| formula | space group | method | maximum long-time d-shell magnetic moment in the paramagnetic phase [μB] | largest instantaneous d-shell magnetic moment [μB] |
|---|---|---|---|---|
| cubic HfFe₅ | F4̄3m | PBEsol+DMFT | 2.506 | 2.757 |